Calculated properties

Calculations on Ba$_{4}$AsCl$_{5}$ (Immm) with SOGGA yield a cell volume per atom of 35 Å³ per atom.

Calculations on MnMo$_{7}$ (P4/mmm) with PET-OMat-S (machine-learned potential) yield a VRH shear modulus G of 100.7 GPa, a modulus of elasticity (Hill average) of 262.2 GPa, a single-crystal elastic constant C11 of 351.7 GPa, a single-crystal elastic constant C12 of 171.0 GPa, a single-crystal elastic constant C13 of 139.2 GPa and a single-crystal elastic constant C33 of 383.3 GPa.